Computed values

second intermediate in the aqueous cleavage of the Si-B bond of SiF3-BH3⁻ (a cluster model of boron-doped silicon) by OH⁻, 3 further explicit waters, etchant at 1 mol/L, associative path; at this point: adduct by ωB97M-V/SMD//B3LYP-D4 (remark: continuum solvation is poor at so high a charge) => WBI(Si–B_leaving) 0.31, IAO partial charge of the central Si 1.94 e, IAO partial charge of the leaving boron atom -0.37 e, Wiberg bond order (WBO) of the new silicon–oxygen bond 0.77
2H-aluminum nitride, defect pair of lithium incorporated on the aluminum sublattice and calcium incorporated on the aluminum sublattice, charge -2, spin 1/2, about Cs symmetry, nucleus: Al with 4 N at 1.86 to 1.90 Å, 4.5 Å from the atom with the most spin, mean of 2 alike by PBEsol on HSE06 geometries (remark: the isotropic part lacks core polarization) => isotropic component of the aluminum-27 hyperfine interaction 1.69 MHz, b(²⁷Al) = (A∥ − A_iso)/2 1.16 MHz
bixbyite indium(III) oxide (space group Ia-3), silver incorporated on the indium sublattice, on the In site with 6 O neighbours at a mean 2.18 Å, net spin 0 μB at charge +2 and 1 μB at charge +1 by r2SCAN (remark: the carrier changes its orbital on the way; the host also self-traps holes; such barriers missed their lab check, and real ones can be far lower) => classical hole capture barrier at charge +1 from the configuration coordinate diagram 0.14 eV, non-radiative hole-capture barrier by Marcus theory, starting from charge state +1 0.14 eV
ordered Hf0.5Zr0.5O2 (space group Pc), defect pair of scandium incorporated on the hafnium sublattice and nitrogen incorporated on the oxygen sublattice, polar orthorhombic phase, Hf and Zr in alternate (001) planes, charge +3, spin 1/2, on the O site with 2 Hf and 1 Zr at a mean 2.11 Å, about C1 symmetry, nucleus: O with 2 Hf at 2.10 to 2.35 Å and 2 Zr at 2.22 to 2.23 Å, 3.61 Å from the atom with the most spin by DD-PBE0 on HSE06 geometries => isotropic ¹⁷O hyperfine constant A_iso -3.09 MHz, anisotropic ¹⁷O hyperfine coupling constant b (A∥ = a + 2b) -1.62 MHz, nuclear quadrupole coupling constant of ¹⁷O 0.86 MHz, spin density integrated over the atom's Voronoi cell 0.009 electrons
β-Si3N4(0001) with 6.0 NH2 and 6.0 NH per nm², reaction Si-N-H* + WF6 → Si-N-WF5* + HF (next cycle's ligand exchange; following N-H* + SiCl4 → N-SiCl3* + HCl and then N-SiCl3* + NH3 → N-SiCl2(NH2)* + HCl and then N-SiCl2(NH2)* + NH3 → N-SiCl(NH2)2* + HCl and then N-SiCl(NH2)2* + NH3 → N-Si(NH2)3* + HCl; the grafted Si is bonded to one NH of the surface), 1.50 nm² cell by HSE06-D3(BJ)//r2SCAN+rVV10 (remark: r2SCAN+rVV10 missed its lab check on barriers) => transition-state energy above the adsorbed reactants 1.13 eV, E(TS) − E(separated reactants) 0.08 eV, reverse barrier height measured from the adsorbed product state 0.62 eV, maximum rise in energy from any state to a later one on the full reaction and desorption profile 1.13 eV
bond scission of adsorbed CH3CH2CH2CH2 that gives CH3CH2CHCH2* and H* on rhodium (100) by optB88-vdW//rev-vdW-DF2 (remark: the same calculation in rev-vdW-DF2 missed its lab check) => reaction barrier measured from the adsorbed reactant 0.23 eV
bare RuAl(110), C atom (bonded to 3 F and C; one of 2 alike) of intact adsorbed hexafluoroacetylacetone (enol), coverage 1.00 per nm² by RPBE ΔSCF on r2SCAN+rVV10 geometries (remark: not checked against measurements) => core-level C 1s binding-energy shift (relative to C bonded to 3 F and C in gaseous Hhfac, a mean over 2 such atoms, after adding the adsorbate-free surface's work function) -2.64 eV
Nb-alloyed KTaO3 perovskite with 6 Nb on the Ta sublattice per 8 formula units, one quasi-random cell, stress-free, space group Cm, pseudocubic axes a ≤ b ≤ c by PBEsol on r2SCAN+rVV10 geometries (remark: this method missed its lab check; one mode may be slightly unstable) => ion-clamped dielectric constant in the a direction 5.60, high-frequency relative permittivity ε∞ in the b direction 5.60, high-frequency dielectric constant along c 5.48
orthorhombic titanium monosilicide (TiSi) (space group Pnma), interstitial phosphorus atom, under 1 bar of P2, if no compound forms by PBEsol on rescaled r2SCAN geometries (remark: not checked against measurements) => log10 of the phosphorus solubility (atoms per host atom) at 100 °C -26.2, log10 of the phosphorus solubility (atoms per host atom) at 400 °C -16.8, log10 of the phosphorus solubility (atoms per host atom) at 800 °C -12.3
Ge(100)-(2×1) slab, one OH plus one H per dimer, every OH on the same row side, after Cl substitution of 2.3 OH per square nanometre, removal of one surface atom as GeCl(g), 1.28 nm² cell by RPBE//r2SCAN+rVV10 (remark: not checked against measurements; an upper bound) => minimum removal energy over the sites sampled, any ligands coming from the surface 3.49 eV
bare rutile SnO2(110), ordered monolayer of the alcohol C10H5F17O (R-OH → RO* + H*, R = 1H,1H,2H,2H-perfluorodecyl, H* on a surface anion), 2.33 molecules per nm², 1 per cell by BEEF-vdW on rev-vdW-DF2 geometries (remark: this kind of calculation missed its lab check; sensitive to the slab's thickness; such changes were mostly too negative) => work function change upon coating (vacuum level shift, no band bending) -0.23 eV
amorphous oxide with a metal composition of In:Ga:Zn = 3:2:1, Ga atom (bonded to 4 O; 2.51 Å from the defect) at an O vacancy (charge +2; the missing O was bonded to 1 In, 1 Ga and 1 Zn; nearest metals In at 2.2 Å, Ga at 2.5 Å, Zn at 2.7 Å, Zn at 2.7 Å and In at 3.5 Å) by r2SCAN (remark: not checked against measurements; a learned potential made the glass; without the cell's charged background, about 0.2 eV higher per unit of positive charge; with the core hole its sign may differ) => initial-state chemical shift of the Ga 1s binding energy from its mean in the defect-free film 0.31 eV, change in the atom's initial-state Ga 1s binding energy on introducing the defect 0.40 eV